Simulation summary

When LuScAu₂O₆ in P2/m (on the lattice of ScGaAu2O6) is calculated with DFT (PBEsol) (remark: without LO-TO splitting), the top zone-centre optical mode is 829 1/cm.
When normal spinel MgAl₂O₄ is calculated with r²SCAN+D3(BJ), the one-third of the trace of the high-frequency dielectric tensor is 2.897, the mean long-wavelength refractive index is 1.702 and the double refraction (n_e − n_o) is 0.000. When MgAl2O4 (Fd-3m) is measured, the electronic permittivity is 3 (square of refractive index) and the refractive index is 1.715 (spinel, at 589 nm).